Calculations on an O atom (bonded to 1 In, 2 Ga and 1 Zn; 3.66 Å from the defect) at interstitial H (charge -1; as H on metal; nearest metals Zn at 1.6 Å, Ga at 1.7 Å, Zn at 3.0 Å, Zn at 3.2 Å and Ga at 3.3 Å) in amorphous form of InGaZnO4 with LAK on r2SCAN geometries (remark: such values missed their lab check; a learned potential made the glass; usually not the lowest form at this charge) yield a ¹⁷O quadrupolar coupling constant C_Q of -3.04 MHz.